Within DFT-r2SCAN, SrNbO2 (I4/mmm) is found to have an E_form of -2.62 eV per atom.
Within r2SCAN+rVV10, Mo5P3 (Amm2) is found to have an E_form of -0.28 eV per atom.
K4LiSn2N3 (C2/c) was studied in DFT-r2SCAN, where its E_form equals -0.25 eV per atom.
Ba2Al2Se5 (C2/c) was studied in r2SCAN+rVV10, where its E_form equals -1.71 eV per atom.